DFT results

compound	space group	system	theory	remark	result
tetragonal TiPbO3	P4mm, No. 99	Re replacing Pb	DFT-r2SCAN	this charge state isn't settled	nearest-neighbor Re-O distance (charge state +4) 1.68 angstrom; magnitude of the Re displacement from its lattice site for defect charge +4 0.81 angstrom; nearest-neighbor Re-O distance (charge state +3) 1.92 angstrom; magnitude of the Re displacement from its lattice site for defect charge +3 0.61 angstrom; nearest-neighbor Re-O distance (charge state +2) 1.97 angstrom; magnitude of the Re displacement from its lattice site for defect charge +2 0.62 angstrom
ferroelectric NbLiO3	-	Re replacing Nb	DD-RSH-CAM	-	nearest-neighbor Re-O distance (charge state -1) 1.97 angstrom; magnitude of the Re displacement from its lattice site for defect charge -1 0.15 angstrom; nearest-neighbor Re-O distance (charge state -3) 1.98 angstrom; magnitude of the Re displacement from its lattice site for defect charge -3 0.16 angstrom; nearest-neighbor Re-O distance (charge state -4) 1.96 angstrom; magnitude of the Re displacement from its lattice site for defect charge -4 0.14 angstrom
bromellite (BeO)	-	Re replacing Be	DD-RSH-CAM	-	nearest-neighbor Re-O distance (charge state +5) 1.71 angstrom; magnitude of the Re displacement from its lattice site for defect charge +5 0.33 angstrom; nearest-neighbor Re-O distance (charge state +4) 1.69 angstrom; magnitude of the Re displacement from its lattice site for defect charge +4 0.33 angstrom; nearest-neighbor Re-O distance (charge state +3) 1.81 angstrom; magnitude of the Re displacement from its lattice site for defect charge +3 0.27 angstrom